PET-MAD-S 1.6 (machine-learned potential) gives Na5NCl2 (space group R-3m) a C44 of 15.41 GPa, a VRH Poisson's ratio of 0.233, a polycrystalline P-wave velocity of 4.823 km s⁻¹, an aggregate shear-wave velocity VS of 2.846 km s⁻¹ and a Debye temperature from elastic constants of 341.4 K.
GGA-PBEsol gives BaIrPdO6 (space group P312) a spin polarisation near the Fermi level of 2.52 %, a Hill shear modulus of 33.55 GPa, a VRH-averaged elastic modulus E of 89.88 GPa, a C11 of 173.2 GPa, a C12 of 97.25 GPa and a C13 of 63.52 GPa.